Computed values

Formula & Method & Result \\
\hline
one Nb atom filling a single Al vacancy 2.2 Å beneath the Al/Rh-terminated (110) facet of RhAl & rev-vdW-DF2 & perpendicular height of niobium measured from the outermost atoms of the clean surface -2.06 Å; off-site displacement of Nb 0.13 Å; Nb–Rh NN distance 2.50 Å; Nb–Al NN distance 3.01 Å; Nb Bader charge 1.34 e; largest host-lattice atomic displacement u$_{max}$ 0.11 Å \\
Nb_Cu in the outermost atomic layer of Cu(110) & rev-vdW-DF2 & perpendicular height of niobium measured from the outermost atoms of the clean surface 0.18 Å; off-site displacement of Nb 0.18 Å; Nb–Cu NN distance 2.59 Å; Nb Bader charge 0.81 e; largest host-lattice atomic displacement u$_{max}$ 0.05 Å \\